DFT results

Calculations on a C atom (in C2H8N, which has no bond to the surface; bonded to 3 H and N; one of 2 alike) of reacted HNMe2 (turned into C2H8N (with H from the slab, with no bond to the surface)) on SiO2(10-10) (α-quartz) hydroxylated with 7.6 vicinal silanols per nm² (surface coverage 0.76 nm⁻²) with HSE06 ΔSCF on r²SCAN+rVV10 geometries (remark: its lab check passed, but had no case like this; other products may be lower) yield a core-level C 1s binding energy (from the vacuum level of the adsorbate-free surface, calibrated to one measured line) of 292.65 eV.
Calculations on a C atom (bonded to H and 2 C; one of 4 alike) of intact adsorbed benzotriazole on hydroxylated (-111) surface of monoclinic ZrO2 with 4.5 bridging OH groups per nm² (surface coverage 0.75 nm⁻²) with PBEsol ΔSCF on r²SCAN+rVV10 geometries (remark: its lab check passed, but had no case like this; at best metastable, as a reacted form is lower; a bond of the surface opens) yield a core-level C 1s binding energy (from the vacuum level of the adsorbate-free surface, calibrated to one measured line) of 290.05 eV.
Calculations on a C atom (bonded to 3 H and N; C-N 1.43 Å) of intact adsorbed Ta(NMe2)5 on HfO2(-111) (monoclinic, clean surface) (surface coverage 0.76 nm⁻²) with HSE06 ΔSCF on r²SCAN+rVV10 geometries (remark: its lab check passed, but had no case like this; partly dissociated, with a bond stretched by over 18%) yield a core-level C 1s binding energy (from the vacuum level of the adsorbate-free surface, calibrated to one measured line) of 290.93 eV.
With PBEsol ΔSCF on r²SCAN+rVV10 geometries, we obtain for a C atom (in C6H15InN; bonded to 3 H and In) of the adsorbed product of the step O-H* + InMe2(dmp) → O-InMe(dmp)* + CH4 (dmp = 3-dimethylaminopropyl) on hydroxylated wurtzite ZnO(0001), with 5.6 bridging OH per nm² (coverage 0.92 per nm²) (remark: its lab check passed, but had no case like this; the slab has an unscreened polarization field; the slab's own field lowers the top's lines by roughly 0.2 eV against the substrate's; the product may have lower forms) a core-level C 1s binding energy (from the vacuum level of the adsorbate-free surface, calibrated to one measured line) of 287.27 eV.